Calculated properties

Calculations on an Al_Ge center in trigonal Sc10Ge3Te3 in #157 (1/9 substitution) with DFT (r2SCAN) yield a substitution energy E_sub of 1.14 eV.